DFT results

Q: What does PBEsol give for the band of the Zn-O stretch of O bonded to Hf and Zn (mixed with the bend of OH bonded to Hf and Si; the lower in wavenumber of 2 such; one mode per cell) at the reacting site after the step Hf-O-H* + ZnEt2 → Hf-O-ZnEt* + C2H6 (earlier: HfCl4 binds at O-H and loses Cl as HCl, then H2O replaces the grafted group's Cl with OH, releasing HCl (three times)) on α-cristobalite SiO2(101) surface with 4.9 single silanol groups per nm² (cell area 1.6 nm²) (remark: such values missed their lab check in r2SCAN+rVV10; another conformer than in r2SCAN+rVV10; the product may have lower forms; less sure, as it couples to atoms that were held)?
A: The harmonic wavenumber is 479 cm-1.

Task: estimate the RPBE result for Al on Ge's site next to interstitial Li in diamond-cubic Ge (space group Fd-3m) (at the measured lattice, charge 0, C3v symmetry, local vibrational mode: the 2nd highest of 4, 2-fold degenerate).
Answer: harmonic wavenumber (64-site cell, one k-point) 365 cm-1